Within TM, a neutral H interstitial in NbSi [P213] (32-atom cell, Si-rich) (remark: doubtful: it includes the strain energy of another functional's geometry) is found to have a formation energy of -0.39 eV.